Computed values

Formula	Symmetry	measured	Method	Result
BaCs2F6Zn	Fm-3m	-	HSE06	computed band gap 7.5 eV
CaGeSeO6	P312	-	r²SCAN	bulk over shear modulus 1.86; longitudinal sound speed 6.94 km/s; transverse sound speed 3.88 km/s; mean sound speed 4.32 km/s; Debye temperature 568 K; minimum lattice thermal conductivity 1.6 W/(m K)
Cl6SrU	R-3	-	r2SCAN+U	electron density of states mass 23 m_e; effective density of conduction states at 300 K 2.8e+21 per cm³; distance to the next conduction band of its spin 0.00 eV; distance to the conduction bottom of the other spin 0.91 eV; hole mass 24 m_e; hole density of states mass 13 m_e
Ba3P3Si	Cmce	-	HSE06	computed band gap 0.0 eV
HfAu6Al	C2/m	-	r²SCAN	colour CIELAB (L*) 83; colour CIELAB (a*) 0.00; colour CIELAB (b*) 6; colour CIELAB (C*) 6
α-ClCs	-	C11 = 36.83 GPa (single crystal, 286 K), C12 = 9.2 GPa (ClCs structure, single crystal, 298 K, adiabatic, ultrasonic), C44 = 8 GPa (ClCs structure, single crystal, 298 K, adiabatic, ultrasonic)	r2SCAN+rVV10	elastic constant (C11) 40.5 GPa; elastic constant (C12) 11.6 GPa; elastic constant (C44) 12.0 GPa
Ba2Si2O5(OH)2·H2O	Fdd2	-	r²SCAN	field gradient Vzz (Ba) 9.32 ×10²¹ V/m²; field gradient's asymmetry (Ba) 0.58; quadrupole coupling size (Ba) 53.2 MHz; highest NQR line (Ba) 28.1 MHz; field gradient Vzz (Si) -3.80 ×10²¹ V/m²; field gradient's asymmetry (Si) 0.59
AgCl6Cu2Ni	R-3	-	r2SCAN+U	site moments (Cu) -0.31 μB; site moments (Ni) 1.66 μB
ullmannite-type BiIrSe	-	-	r2SCAN + SOC	valence spin splitting 350 meV; conduction spin splitting 34 meV
La3Li3PbSn2	P-62m	-	r²SCAN	states at Fermi level with spin-orbit coupling 0.06 per eV per atom
BaZrV2O8	C2/m	-	HSE06	computed band gap 4.5 eV
RhTaTe4	Pmn21	-	r2SCAN+rVV10	electrons per atom (filled shells, Te 5p) 4.1; band centre from the Fermi level (filled shells, Te 5p) -3.46 eV